DFT results

- SrAuScS$_3$ (P2$_1$/m, #11): r²SCAN electrons per atom (filled shells, Au 5d) 9.5, band centre from the Fermi level (filled shells, Au 5d) -5.05 eV, electrons per atom (filled shells, Sc 3d) 1.6, electrons per atom (filled shells, S 3p) 5.0, band centre from the Fermi level (filled shells, S 3p) -3.58 eV
- Au2RhIn (I-4m2): r²SCAN electrons per atom (filled shells, Au 5d) 9.6, band centre from the Fermi level (filled shells, Au 5d) -4.80 eV, electrons per atom (filled shells, Rh 4d) 8.6, band centre from the Fermi level (filled shells, Rh 4d) -1.73 eV, electrons per atom (filled shells, In 5s) 1.2, band centre from the Fermi level (filled shells, In 5s) -6.51 eV
- C$_{16}$H$_{28}$N$_2$O$_5$S (P1, #1): r²SCAN+rVV10 electrons per atom (filled shells, N 2p) 3.7, band centre from the valence band top (filled shells, N 2p) -3.79 eV, electrons per atom (filled shells, S 3p) 2.7, band centre from the valence band top (filled shells, S 3p) -4.46 eV
- Sn$_3$As$_2$S$_6$ (P-3, #147): r²SCAN+rVV10 electrons per atom (filled shells, S 3p) 4.5, band centre from the valence band top (filled shells, S 3p) -4.06 eV
- Ag$_2$TaSbO$_6$ (Fm-3m, #225): r²SCAN electrons per atom (filled shells, Sb 5p) 1.0, band centre from the valence band top (filled shells, Sb 5p) -5.64 eV, electrons per atom (filled shells, O 2p) 5.0, band centre from the valence band top (filled shells, O 2p) -2.87 eV
- Th$_2$Ga$_2$Te (R-3m, #166): r²SCAN+rVV10 electrons per atom (filled shells, Th 6d) 2.9, band centre from the Fermi level (filled shells, Th 6d) -2.69 eV, electrons per atom (filled shells, Th 5f) 0.5, band centre from the Fermi level (filled shells, Th 5f) -1.86 eV, electrons per atom (filled shells, Ga 4s) 0.9, band centre from the Fermi level (filled shells, Ga 4s) -7.51 eV
- AgTaF$_6$ (silver hexafluorotantalate) (R-3, #148): r²SCAN electrons per atom (filled shells, Ag 4d) 10, band centre from the valence band top (filled shells, Ag 4d) -0.50 eV, electrons per atom (filled shells, Ta 5d) 2.0, band centre from the valence band top (filled shells, Ta 5d) -5.77 eV, electrons per atom (filled shells, F 2p) 5.5, band centre from the valence band top (filled shells, F 2p) -4.35 eV
- Ag$_5$Au$_6$Ga (Immm, #71): r²SCAN electrons per atom (filled shells, Ag 4d) 9.9, band centre from the Fermi level (filled shells, Ag 4d) -4.67 eV, electrons per atom (filled shells, Au 5d) 9.7, band centre from the Fermi level (filled shells, Au 5d) -4.51 eV, electrons per atom (filled shells, Ga 4s) 1.5, band centre from the Fermi level (filled shells, Ga 4s) -6.68 eV
- Ce$_4$O$_3$Cl$_4$ (Pmm2, #25): r²SCAN+U electrons per atom (filled shells, Cl 3p) 5.4, band centre from the valence band top (filled shells, Cl 3p) -5.88 eV
- LaIr$_{12}$B$_6$ (R-3m, #166): r²SCAN electrons per atom (filled shells, B 2p) 2.5, band centre from the Fermi level (filled shells, B 2p) -5.43 eV
- MnSbO$_4$ (Cmmm, #65): r²SCAN+U electrons per atom (filled shells, Mn 3d) 4.9, band centre from the valence band top (filled shells, Mn 3d) -3.37 eV, electrons per atom (filled shells, Sb 5s) 0.7, band centre from the valence band top (filled shells, Sb 5s) -8.80 eV, electrons per atom (filled shells, Sb 5p) 1.0, band centre from the valence band top (filled shells, Sb 5p) -5.34 eV
- ScAg$_2$Sn (Pmmn, #59): r²SCAN electrons per atom (filled shells, Sn 5p) 3.4, band centre from the Fermi level (filled shells, Sn 5p) -2.93 eV
- C$_{10}$H$_6$F$_4$O$_4$ (P2$_1$/c, #14): r²SCAN+rVV10 electrons per atom (filled shells, F 2p) 5.2, band centre from the valence band top (filled shells, F 2p) -5.85 eV
- Ti$_4$BiSb (I4mm, #107): r²SCAN electrons per atom (filled shells, Sb 5s) 1.5, band centre from the Fermi level (filled shells, Sb 5s) -10.43 eV, electrons per atom (filled shells, Sb 5p) 3.9, band centre from the Fermi level (filled shells, Sb 5p) -3.77 eV
- vacancy-ordered double perovskite cesium hexaiodozirconate: r²SCAN+rVV10 electrons per atom (filled shells, Cs 5p) 6.0, band centre from the valence band top (filled shells, Cs 5p) -7.50 eV, electrons per atom (filled shells, Zr 4d) 2.6, electrons per atom (filled shells, I 5p) 5.4, band centre from the valence band top (filled shells, I 5p) -1.48 eV
- Ba$_3$Cr$_2$NbO$_9$ (P-3m1, #164): r²SCAN+U electrons per atom (filled shells, Ba 5p) 5.9, band centre from the Fermi level (filled shells, Ba 5p) -10.74 eV, electrons per atom (filled shells, Cr 3d) 4.0, band centre from the Fermi level (filled shells, Cr 3d) -2.92 eV, electrons per atom (filled shells, Nb 4d) 2.7, band centre from the Fermi level (filled shells, Nb 4d) -4.30 eV